First-principles data

Q: What does r2SCAN+rVV10 give for Nb_3/θ-TaN(0001) with 1 ML NH occupying the next N sites (not reacted with the substrate) (remark: this method missed its lab check; rests on an intact structure that is metastable against reacting with the surface; the program warned about an electronic state; the slab's magnetism may be an artefact; an idealized termination)?
A: The E(heaped or upright) − E(flat-lying) is 0.21 eV.

Task: estimate the r2SCAN+rVV10 result for Zn_n (n = 6) on O-precovered Mo(110) (½ ML O in threefold hollows, 2×1 periodicity) (not reacted with the substrate) (remark: this method missed its lab check; a larger cell may hold a lower, longer shape; the flat form isn't level).
Answer: E(heaped or upright) − E(flat-lying) 0.16 eV

Task: estimate the rev-vdW-DF2 result for a 2-atom Ta cluster on the β-Si3N4(10-10) surface terminated by 4.5 NH2 and 4.5 NH per nm² (not reacted with the substrate) (remark: the same calculation in r2SCAN+rVV10 missed its lab check; may include a change of the surface itself; rests on an intact structure that is metastable against reacting with the surface; the flat form isn't level).
Answer: E(heaped or upright) − E(flat-lying) -0.30 eV

Q: What does PBEsol give for the clean ZrN(100) surface with an adsorbed Zn_6 cluster (not reacted with the substrate) (remark: the same calculation in r2SCAN+rVV10 missed its lab check; a larger cell may hold a lower, longer shape; the flat form isn't level)?
A: The E(heaped or upright) − E(flat-lying) is 0.22 eV.

Task: estimate the RPBE result for Zn ad-cluster of 6 atoms on Co(0001) (not reacted with the substrate) (remark: the same calculation in r2SCAN+rVV10 missed its lab check; a larger cell may hold a lower, longer shape).
Answer: E(heaped or upright) − E(flat-lying) 0.20 eV

Q: What does rev-vdW-DF2 give for Nb_6 on α-cristobalite SiO2(101) with 4.9 F/nm² (not reacted with the substrate) (remark: the same calculation in r2SCAN+rVV10 missed its lab check; may include a change of the surface itself; rests on an intact structure that is metastable against reacting with the surface)?
A: The E(heaped or upright) − E(flat-lying) is -3.24 eV.

Task: estimate the RPBE result for a 3-atom Mn cluster on bare TiC(100) (unreacted with the surface) (remark: the same calculation in r2SCAN+rVV10 missed its lab check).
Answer: E(heaped or upright) − E(flat-lying) 0.73 eV

Task: estimate the PBEsol result for tin cluster (n = 4) on a bare WC(0001) substrate with an tungsten-terminated surface (not reacted with the substrate) (remark: the same calculation in r2SCAN+rVV10 missed its lab check; a larger cell may hold a lower, longer shape).
Answer: E(heaped or upright) − E(flat-lying) 1.58 eV

Task: estimate the r2SCAN+rVV10 result for a 2-atom Mg nanocluster on a single-layer 1T-HfS2 nanosheet (not reacted with the substrate) (remark: this method missed its lab check; the program warned about an electronic state).
Answer: E(heaped or upright) − E(flat-lying) 0.44 eV

Q: What does RPBE give for the clean TaC(100) surface with an adsorbed Zn_6 cluster (not reacted with the substrate) (remark: the same calculation in r2SCAN+rVV10 missed its lab check; a larger cell may hold a lower, longer shape)?
A: The E(heaped or upright) − E(flat-lying) is 0.15 eV.

Q: What does r2SCAN+rVV10 give for a 5-atom Re cluster on monolayer h-BN (unreacted with the surface) (remark: this method missed its lab check; the flat form may be barely stable, or a saddle)?
A: The E(heaped or upright) − E(flat-lying) is -2.58 eV.

Q: What does rev-vdW-DF2 give for Nb5 adsorbed on clean wurtzite ZnO(10-10) (not reacted with the substrate) (remark: the same calculation in r2SCAN+rVV10 missed its lab check; a larger cell may hold a lower, longer shape; rests on an intact structure that is metastable against reacting with the surface; the flat form isn't level)?
A: The E(heaped or upright) − E(flat-lying) is -0.33 eV.